Calculated properties

Within SevenNet-l3i5 (machine-learned potential), Co4Pd3Ni (Immm) is found to have an E_f of 0.0 eV atom⁻¹.
RbAg2TlSe2 (C2/m) was studied in PBEsol, where its atomic volume equals 27 Å³ per atom.